Simulation summary

Within r2SCAN, Sr4HfZrTi2O12 (space group Pmm2) (remark: doubtful: the cell and its end members may not have kept one structure) is found to have an enthalpy of mixing ΔH_mix from the Amm2 end members Sr₂HfTiO₆ and Sr₂ZrTiO₆ of 0.068 meV/atom.